First-principles data

a-Zr52W48 (at.%) | r²SCAN (remark: a learned potential made the glass) | material density 11.377 g/cm³ | average CN 12.593 | mean bond length ⟨d⟩ 3.059 Å | energy of formation 0.232 eV atom⁻¹